Simulation summary

r2SCAN+rVV10 run on (0001) face of alpha-quartz SiO2 bearing 9.7 geminal silanols per square nanometer, etch step (*O)2SiF2 + HCl(g) + NH3(g) → (*O)SiClF2 + *OH + NH3(g) (HCl breaking the Si-O back bond, with NH3 as the proton's relay), 1.44 nm² cell (remark: not checked against measurements; a proton is already shared or passed in the adsorbed state) finished: co-adsorption energy of both molecules before reaction (negative if bound) = -1.66 eV